| Formula | Space group | Method | Remark | E_f [eV per atom] |
|---|---|---|---|---|
| FeCu2I4 | #121 | HSE06 | - | -0.6 |
| RuMo3N4 | #164 | PET-MAD-S 1.6 (machine-learned potential) | - | -0.3 |
| YZrIn4 | F-43m | rSCAN | doubtful: it includes the strain energy of another functional's geometry | -0.3 |
| Hf3CuN4 | #221 | OFR2 | - | -1.5 |
| PdAu2 | #139 | HSE06 | doubtful: it includes the strain energy of another functional's geometry | -0.1 |
| InBiSb2Se6 | #44 | WC | - | -0.2 |
| ordered Mo0.25W0.75O3 | #1 | BEEF-vdW | - | -2.1 |
| CuPt2W | #123 | HSE06 | - | -0.3 |
| AuLaS2 | #51 | PBEsol | - | -1.3 |
| PdSbSe | #31 | PBEsol | - | -0.4 |
| HfLi2CaSrSe5 | #8 | PBEsol | - | -1.6 |
| Ru4V3Hf | #123 | HSE06 | doubtful | -0.5 |